Simulation summary

[transition-state theory on RPBE//r²SCAN+rVV10] amorphous SiO₂ surface with 4.1 OH nm⁻², etch step (*O)2SiF2 + HF(g) + HF(g) → (*O)SiF3 + *OH + HF(g) (HF breaking the Si-O back bond, with a second HF as the proton's relay), site with one Si atom initially bonded to two F (1.58, 1.58 Å) and two O (1.59, 1.61 Å), 1.45 nm² surface cell (remark: r2SCAN+rVV10 missed its lab check on barriers; one patch of a glass that a learned potential made; one site of one small amorphous model; the reference surface relaxed to a lower form; the surface is metastable, as it has a lower form): log10 of the rate constant of crossing the barrier in s⁻¹ (from the adsorbed state, 25 °C) = -7.6, log10 of the rate constant of crossing the barrier in s⁻¹ (from the adsorbed state, 250 °C) = 0.4, log10 of the rate constant of crossing the barrier in s⁻¹ (from the adsorbed state, 600 °C) = 4.6
[transition-state theory on ωB97M-V//r²SCAN+rVV10] H-terminated Si(100)-(2×1) with one H per dimer atom, reaction Si-H* + SiH3(NiPr2) → Si-SiH3* + HNiPr2 (ligand exchange on a hydrogen-ended surface), 1.18 nm² slab cell (remark: not checked against measurements): log10 of the rate constant of crossing the barrier in s⁻¹ (from the adsorbed state, 100 °C) = -4.2, log10 of the rate constant of crossing the barrier in s⁻¹ (from the adsorbed state, 200 °C) = -0.7, log10 of the rate constant of crossing the barrier in s⁻¹ (from the adsorbed state, 300 °C) = 1.6, log10 of the rate constant of crossing the barrier in s⁻¹ (from the adsorbed state, 400 °C) = 3.1